First-principles data

With r2SCAN+rVV10//rev-vdW-DF2, we obtain for solid Ir(C6H10)(C5H5) (C6H10 has SMILES C=C(C)C(=C)C) (molecular solid in P21/c, primitive cell of 4 formula units, assumed to pack like the corresponding cobalt compound) (remark: the same calculation in rev-vdW-DF2 missed its lab check on differences between like compounds; melting and decomposition are ignored) a log10 of the 25 °C saturation vapor pressure in Pa of -0.5, a log10 of the 75 °C saturation vapor pressure in Pa of 1.8, a log10 of the 125 °C saturation vapor pressure in Pa of 3.5 and a sublimation temperature at 1 Torr vapor pressure of 357 K.

With rev-vdW-DF2, we obtain for the solid phase of W(C5H5)(CO)3H (molecular solid crystallizing in P21/c, primitive cell containing 4 formula units) (remark: this method missed its lab check on differences between like compounds; melting and decomposition are ignored; this method overstates metal-organics' vapor pressures, on average over tenfold; this functional's sublimation energies depend on the pseudopotentials) a log10 of the 25 °C saturation vapor pressure in Pa of 0.4, a log10 of the 75 °C saturation vapor pressure in Pa of 2.6, a log10 of the 125 °C saturation vapor pressure in Pa of 4.2 and a sublimation temperature at 1 Torr vapor pressure of 336 K.

With PBE0-D4//rev-vdW-DF2, we obtain for solid Ru(C5Me5)2 (molecular crystal, space group Cmce, 2 formula units per primitive cell, hypothetical packing copied from the Fe analogue) (remark: the same calculation in rev-vdW-DF2 missed its lab check on differences between like compounds; melting and decomposition are ignored; this method overstates metal-organics' vapor pressures, on average over tenfold) a log10 of the 25 °C saturation vapor pressure in Pa of 1.1, a log10 of the 75 °C saturation vapor pressure in Pa of 3.2, a log10 of the 125 °C saturation vapor pressure in Pa of 4.8, a log10 of the 175 °C saturation vapor pressure in Pa of 6.0 and a sublimation temperature at 1 Torr vapor pressure of 320 K.

Calculations on solid Ga2(dmae)2Cl4 (molecular solid crystallizing in P21/c, primitive cell containing 2 formula units) with rev-vdW-DF2 (remark: this method missed its lab check on differences between like compounds; melting and decomposition are ignored; this method overstates metal-organics' vapor pressures, on average over tenfold; this functional's sublimation energies depend on the pseudopotentials) yield a log10 of the 25 °C saturation vapor pressure in Pa of -7.3, a log10 of the 175 °C saturation vapor pressure in Pa of 0.5, a log10 of the 225 °C saturation vapor pressure in Pa of 2.1, a log10 of the 275 °C saturation vapor pressure in Pa of 3.3 and a sublimation temperature at 1 Torr vapor pressure of 499 K.

Calculations on solid Ga(C3H9As)I3 (C3H9As has SMILES C[As](C)C) (molecular crystal, space group P-1) with rev-vdW-DF2 (remark: this method missed its lab check on differences between like compounds; melting and decomposition are ignored; this method overstates metal-organics' vapor pressures, on average over tenfold; this functional's sublimation energies depend on the pseudopotentials) yield a log10 of the 25 °C saturation vapor pressure in Pa of -3.1, a log10 of the 100 °C saturation vapor pressure in Pa of 0.7, a log10 of the 150 °C saturation vapor pressure in Pa of 2.5, a log10 of the 200 °C saturation vapor pressure in Pa of 3.9 and a sublimation temperature at 1 Torr vapor pressure of 411 K.

Calculations on solid Ga(C4H11N)(Me)Cl2 (C4H11N has SMILES CC(C)(C)N) (molecular crystal, space group P212121, 4 formula units per primitive cell, hypothetical packing copied from the Al analogue) with PBE0-D4//rev-vdW-DF2 (remark: the same calculation in rev-vdW-DF2 missed its lab check on differences between like compounds; melting and decomposition are ignored; this method overstates metal-organics' vapor pressures, on average over tenfold) yield a log10 of the 25 °C saturation vapor pressure in Pa of -2.8, a log10 of the 100 °C saturation vapor pressure in Pa of 1.0, a log10 of the 150 °C saturation vapor pressure in Pa of 2.8, a log10 of the 200 °C saturation vapor pressure in Pa of 4.2 and a sublimation temperature at 1 Torr vapor pressure of 403 K.

Calculations on solid Co(iPr-amd)2 (molecular crystal, SG C2/c, 2 f.u./primitive cell, disordered structure treated as ordered) with rev-vdW-DF2 (remark: this method missed its lab check on differences between like compounds; melting and decomposition are ignored; this method overstates metal-organics' vapor pressures, on average over tenfold; this functional's sublimation energies depend on the pseudopotentials) yield a log10 of the 25 °C saturation vapor pressure in Pa of -1.2, a log10 of the 75 °C saturation vapor pressure in Pa of 1.8, a log10 of the 125 °C saturation vapor pressure in Pa of 4.0 and a sublimation temperature at 1 Torr vapor pressure of 355 K.

With r2SCAN-D4//rev-vdW-DF2, we obtain for solid Sn(C10H22Se2)Cl4 (C10H22Se2 has SMILES CCCC[Se]CC[Se]CCCC) (molecular solid crystallizing in C2/c, primitive cell containing 2 formula units) (remark: the same calculation in rev-vdW-DF2 missed its lab check on differences between like compounds; melting and decomposition are ignored; this method overstates metal-organics' vapor pressures, on average over tenfold) a log10 of the 25 °C saturation vapor pressure in Pa of -10.1, a log10 of the 250 °C saturation vapor pressure in Pa of 2.2, a log10 of the 300 °C saturation vapor pressure in Pa of 3.5, a log10 of the 350 °C saturation vapor pressure in Pa of 4.7 and a sublimation temperature at 1 Torr vapor pressure of 522 K.

Calculations on the solid phase of GeBr4 (molecular crystal, space group Pa-3, 8 formula units per primitive cell) with rev-vdW-DF2 (remark: this method missed its lab check on differences between like compounds; melting and decomposition are ignored; this functional's sublimation energies depend on the pseudopotentials) yield a log10 of the -50 °C saturation vapor pressure in Pa of -0.8, a log10 of the 0 °C saturation vapor pressure in Pa of 1.8, a log10 of the 25 °C saturation vapor pressure in Pa of 2.8, a log10 of the 50 °C saturation vapor pressure in Pa of 3.6 and a sublimation temperature at 1 Torr vapor pressure of 281 K.

Calculations on solid Al(C4H11N)(Me)Cl2 (C4H11N has SMILES CC(C)(C)N) (molecular crystal, space group P212121, 4 formula units per primitive cell) with r2SCAN+rVV10//rev-vdW-DF2 (remark: the same calculation in rev-vdW-DF2 missed its lab check on differences between like compounds; melting and decomposition are ignored) yield a log10 of the 25 °C saturation vapor pressure in Pa of -3.5, a log10 of the 100 °C saturation vapor pressure in Pa of 0.4, a log10 of the 150 °C saturation vapor pressure in Pa of 2.2, a log10 of the 200 °C saturation vapor pressure in Pa of 3.7 and a sublimation temperature at 1 Torr vapor pressure of 419 K.

Calculations on solid Al2(NEt2)2H4 (molecular solid crystallizing in P21/c, primitive cell containing 2 formula units) with r2SCAN+rVV10//rev-vdW-DF2 (remark: the same calculation in rev-vdW-DF2 missed its lab check on differences between like compounds; melting and decomposition are ignored; a very soft mode may overstate the entropy and pressure) yield a log10 of the 25 °C saturation vapor pressure in Pa of -0.1, a log10 of the 50 °C saturation vapor pressure in Pa of 1.1, a log10 of the 100 °C saturation vapor pressure in Pa of 3.1, a log10 of the 150 °C saturation vapor pressure in Pa of 4.5 and a sublimation temperature at 1 Torr vapor pressure of 347 K.

Calculations on solid C2H10BN (SMILES [BH3-][NH+](C)C) (molecular solid crystallizing in P21/c, primitive cell containing 4 formula units) with PBE0-D4//rev-vdW-DF2 (remark: the same calculation in rev-vdW-DF2 missed its lab check on differences between like compounds; melting and decomposition are ignored) yield a log10 of the 25 °C saturation vapor pressure in Pa of 1.3, a log10 of the 75 °C saturation vapor pressure in Pa of 3.1, a log10 of the 125 °C saturation vapor pressure in Pa of 4.4 and a sublimation temperature at 1 Torr vapor pressure of 320 K.